First-principles data

formula; symmetry; theory; remark; excess enthalpy over a mechanical mixture of R3m PtAgCu3 and R3m IrAgCu3 [meV/atom]
Cu6Ag2PtIr; Pm, monoclinic; GGA-PBEsol; doubtful; 3.176